Within HSE06 hybrid DFT, the (11-20) surface of TaNbW4 (space group P-3m1) (9.0 Å film) is found to have a calculated bandgap energy of 0.0 eV.

the (001) V₂RhPd₂ surface (space group I4/mmm) (9.4 Å thick) was studied in vdW-DF-cx, where its calculated bandgap energy equals 0.0 eV.

A (001) slab of NdTeCl (with a thickness of about 8 Å) was studied in HSE06 hybrid DFT, where its calculated bandgap energy equals 1.8 eV.

An atomically thin sheet of ZrBrCl (space group R3m) (thickness of 3 layers) was studied in N12-SX, where its calculated bandgap energy equals 0.7 eV.

Within DFT (PBEsol), the (10-10) Pd₃AgCu₂ surface (space group P-3m1) (7.1 Å thick) is found to have a calculated bandgap energy of 0.0 eV.

the (010) ScZrZn₂ surface (space group Cmcm) (9.3 Å thick) was studied in HSE06 hybrid DFT, where its calculated bandgap energy equals 0.0 eV.

The (110) surface of Sc2NbZn (space group P4/mmm) (8.7 Å film) was studied in r2SCAN+SOC, where its calculated bandgap energy equals 0.0 eV.

Within HSE06 hybrid DFT, the (10-10) Rb₂NaRhCl₆ surface (space group P-3m1) (18.0 Å thick) is found to have a calculated bandgap energy of 3.6 eV.